DFT results

Formula, Symmetry, Method, Photon energy at which the direct absorption coefficient reaches 1 μm⁻¹ [eV], Computed onset energy in excess of the band gap Eg [eV], Photon energy at which the direct absorption coefficient reaches 10 μm⁻¹ [eV], α_direct at λ = 589 nm [per μm], Ideal solar cell efficiency for a 0.5 μm thick absorber with direct absorption only [%]
K2TlSbCl6, "R3, No. 146", r2SCAN shifted to the HSE06 gap + SOC, 2.94, 0.05, 3.61, 0.00, 5.1